Calculated properties

formula; space group; case; theory; near-Fermi-level density of states (DOS, window half-width ≈ 0.4 eV) [states/eV per atom]
ordered NiSe₀.₅S₀.₅; R3m; superlattice with 2/2 periodicity; DFT (r2SCAN); 0.527